| crystal | case | functional | remark | isotropic ¹⁷⁷Hf hyperfine coupling a [MHz] | axial ¹⁷⁷Hf hyperfine coupling b (A∥ = a + 2b) [MHz] |
|---|---|---|---|---|---|
| monoclinic hafnia | complex of a Si-on-Hf substitution and a Nb-on-Hf substitution, charge -1, spin 1, about C1 symmetry, nucleus: Hf with 7 O at 2.04 to 2.26 Å, 3.57 Å from the atom with the most spin | r2SCAN on HSE06 geometries | hardly checked against measurements for such a metal; the isotropic part lacks core polarization | 5.62 | -0.19 |